formula  symmetry  method  ρ [g/cm^3]  cohesive energy of the solid [eV atom⁻¹]  Fermi-level density of states [per eV per atom]
cubic IrCaGe₃  No. 223  DFT-r2SCAN  8.15  4.70  0.299